First-principles data

HSE06 with independent particles, at long wavelengths gives AgMg<sub>2</sub>InTe<sub>4</sub> (silver magnesium indium telluride) in I-42m, No. 121 a long-wavelength birefringence in the independent-particle approximation with HSE06 bands of 0.023 and an independent-particle refractive index n(λ → ∞) from the HSE06 band structure of 2.49. HSE06 with independent particles, at long wavelengths gives ZnMnO3 in R-3 a long-wavelength birefringence in the independent-particle approximation with HSE06 bands of 0.073 and an independent-particle refractive index n(λ → ∞) from the HSE06 band structure of 2.33. HSE06 with independent particles, at long wavelengths predicts that elpasolite ScNaK<sub>2</sub>F<sub>6</sub> has a long-wavelength birefringence in the independent-particle approximation with HSE06 bands of 0.000 and an independent-particle refractive index n(λ → ∞) from the HSE06 band structure of 1.41. HSE06 with independent particles, at long wavelengths gives Sr<sub>3</sub>AlSb<sub>3</sub> (strontium aluminum antimonide) in Cmce, No. 64 a long-wavelength birefringence in the independent-particle approximation with HSE06 bands of 0.099 and an independent-particle refractive index n(λ → ∞) from the HSE06 band structure of 2.98. HSE06 with independent particles, at long wavelengths gives CuV<sub>2</sub>O<sub>6</sub> (copper vanadium oxide) in P-1, No. 2 a long-wavelength birefringence in the independent-particle approximation with HSE06 bands of 0.243 and an independent-particle refractive index n(λ → ∞) from the HSE06 band structure of 2.06. HSE06 with independent particles, at long wavelengths gives Li<sub>3</sub>FeAl<sub>2</sub>O<sub>6</sub> (lithium iron aluminum oxide) in C2/m, No. 12 a long-wavelength birefringence in the independent-particle approximation with HSE06 bands of 0.079 and an independent-particle refractive index n(λ → ∞) from the HSE06 band structure of 1.80. HSE06 with independent particles, at long wavelengths predicts that MnSrPF in P4/nmm, No. 129 has a long-wavelength birefringence in the independent-particle approximation with HSE06 bands of 0.273 and an independent-particle refractive index n(λ → ∞) from the HSE06 band structure of 2.47. HSE06 with independent particles, at long wavelengths predicts that ZnAg<sub>2</sub>GeTe<sub>4</sub> in I-4, No. 82 has a long-wavelength birefringence in the independent-particle approximation with HSE06 bands of 0.011 and an independent-particle refractive index n(λ → ∞) from the HSE06 band structure of 3.00. HSE06 with independent particles, at long wavelengths gives Ga2GeTe in I-42d a long-wavelength birefringence in the independent-particle approximation with HSE06 bands of 0.019 and an independent-particle refractive index n(λ → ∞) from the HSE06 band structure of 3.38.